We ran PBEsol on Ag5CuPt2La4 (space group Fmm2) (remark: doubtful: the cell and its end members may not have kept one structure) and found that its energy of mixing from La2PtCu3 and La2PtAg3 in the Pmm2 structure is 16.93 meV/atom.